Within r2SCAN+rVV10, one Kr atom in amorphous SiO2 of ordinary density, built by bond switching (at one cell's lowest site, centred 3.25 Å from the nearest atom of the undisturbed glass, closest contact Kr to O 3.27 Å, at rest) (remark: the glass is a bond-switching model) is found to have a highest harmonic vibrational wavenumber of the guest in the rigid glass of 60 1/cm, a 2nd highest harmonic vibrational wavenumber of the guest in the rigid glass of 30 1/cm and a 3rd highest harmonic vibrational wavenumber of the guest in the rigid glass of 20 1/cm.